Simulation summary

Calculations on a neutral Te atom on Si's site in 2×1-reconstructed clean Si(001) surface at −3.0% biaxial in-plane strain (cell cross-section 2.22 nm² parallel to the surface) with HSE06-D3(BJ)//r2SCAN+rVV10 (remark: r2SCAN+rVV10 missed its lab check; its electronic state is in doubt; may include the trapping of the dopant's carrier) yield a segregation energy from layer 9 to layer 2, negative if favorable of -1.68 eV, an E(layer 3, between dimer rows) − E(layer 9) of -0.83 eV, a ΔE(9→4) between dimer rows, negative when favorable of -0.57 eV and an E(layer 6) − E(layer 9) of -0.24 eV.